Calculated properties

When a C atom (in C11H10Co2O5; bonded to O and Co; one of 4 alike) of the adsorbed product of the step CCTBA → CO* + C11H10Co2O5* (CCTBA dissociates at its Co-C bond) on clean TiN(100) surface (coverage 0.86 per nm²) is calculated with RPBE ΔSCF on r²SCAN+rVV10 geometries (remark: not checked against measurements; the product may have lower forms), the core-level C 1s binding-energy shift (relative to C bonded to O and Co in gaseous CCTBA, a mean over 6 such atoms, after adding the adsorbate-free surface's work function) is -4.40 eV.
We ran r2SCAN on interstitial Ca in θ-Al2O3 (in the lowest form on its migration path) (remark: not checked against measurements) and found that its relaxation volume (charge +2, Fermi level at the valence band top) is 19.0 Å³ and its relaxation volume (charge +2, Fermi level at the conduction band bottom) is 33.4 Å³.
When the recoil ejection of HfF5 from the surface of rearranged form of amorphous HfO2 with F, then modified (added HF: 1.7 per nm²) (kick along the outward normal to the group HfF5 as a whole with ligands that it shared with its neighbours, which has 1 Hf-O and 4 F-Hf bonds to the surface and whose Hf lies 1.84 Å below the highest atom, 1.19 nm² cell at 0 K) is calculated with r2SCAN (remark: not checked against measurements; a learned potential made the glass), the frozen-atom removal energy (to take neutral HfF5 far away with every atom frozen) is 14.17 eV.
We ran r²SCAN with HSE06 band edges on a N dopant on an O site in bixbyite In2O3 (remark: an unsure finite-size correction; the host's gap may be too narrow; this method missed its lab check) and found that its transition level above valence band (+5/+3) is 0.61 eV and its transition level below conduction band (+5/+3) is 1.99 eV.